trigonal Bi₂Ge₂Se₅ [#164]
functional: r²SCAN+rVV10
density: 6.83 g/cm^3
energy relative to competing phases: 41 meV/atom
cohesive energy: 3.28 eV/atom